Task: estimate the r2SCAN meta-GGA result for Na3Cu2OsO6 (#12).
Answer: total magnetic moment per atom 0.00 μ_B/atom

Q: What does r2SCAN meta-GGA give for Na5Hf2F13 (C2/m)?
A: The total magnetic moment per atom is 0.00 μ_B/atom.

Q: What does r2SCAN meta-GGA give for Y2Co9Ni6Cu2 (#12)?
A: The total magnetic moment per atom is 0.94 μ_B/atom.

Task: estimate the r2SCAN meta-GGA result for CaAg (Pm-3m).
Answer: total magnetic moment per atom 0.00 μ_B/atom

Task: estimate the r2SCAN+D4 result for NbI5 (P-1).
Answer: total magnetic moment per atom 0.00 μ_B/atom

Q: What does r2SCAN+rVV10 give for Cs3Sn2Br7 (#139)?
A: The total magnetic moment per atom is 0.00 μ_B/atom.

Task: estimate the r2SCAN+U result for KYCo2O5 (#113).
Answer: total magnetic moment per atom 0.00 μ_B/atom

Q: What does r2SCAN meta-GGA give for Na11Bi9 (#87)?
A: The total magnetic moment per atom is 0.00 μ_B/atom.

Q: What does r2SCAN+D4 give for C2H2NBr2 (#2)?
A: The total magnetic moment per atom is 0.00 μ_B/atom.

Q: What does r2SCAN meta-GGA give for Zr3N3SBr (#63)?
A: The total magnetic moment per atom is 0.00 μ_B/atom.

Task: estimate the r2SCAN+U result for Cs2TiVF6 (#12) (remark: the magnetic order is undecided).
Answer: total magnetic moment per atom 0.10 μ_B/atom

Q: What does r2SCAN meta-GGA give for SrMn2H6 (#227)?
A: The total magnetic moment per atom is 0.61 μ_B/atom.

Task: estimate the r2SCAN meta-GGA result for LuThPt2 (#38).
Answer: total magnetic moment per atom 0.00 μ_B/atom

Q: What does r2SCAN meta-GGA give for ordered Ba0.5Sr0.5O (#227)?
A: The total magnetic moment per atom is 0.00 μ_B/atom.

Q: What does r2SCAN meta-GGA give for Rb3VO(CO3)(O2)2 (#8)?
A: The total magnetic moment per atom is 0.00 μ_B/atom.

Task: estimate the r2SCAN+rVV10 result for LiAg2Te (Cmcm).
Answer: total magnetic moment per atom 0.00 μ_B/atom

Task: estimate the r2SCAN meta-GGA result for ordered Rb1.5Li0.5PdO2 (#10).
Answer: total magnetic moment per atom 0.00 μ_B/atom

Task: estimate the r2SCAN+U result for K2NaMnF6 (#87) (remark: the magnetic order is undecided).
Answer: total magnetic moment per atom 0.40 μ_B/atom

Task: estimate the r2SCAN meta-GGA result for Zn2GeS4 (I-4).
Answer: total magnetic moment per atom 0.00 μ_B/atom

Task: estimate the r2SCAN meta-GGA result for FeCoAs (#62).
Answer: total magnetic moment per atom 0.80 μ_B/atom

Q: What does r2SCAN meta-GGA give for InAsF6 (#166)?
A: The total magnetic moment per atom is 0.00 μ_B/atom.

Task: estimate the r2SCAN meta-GGA result for Ni2CoTeO6 (#148).
Answer: total magnetic moment per atom 0.00 μ_B/atom

Q: What does r2SCAN+rVV10 give for NaBaVO4 (#156)?
A: The total magnetic moment per atom is 0.00 μ_B/atom.

Task: estimate the r2SCAN+rVV10 result for BaCrO3Cl2 (P1).
Answer: total magnetic moment per atom 0.00 μ_B/atom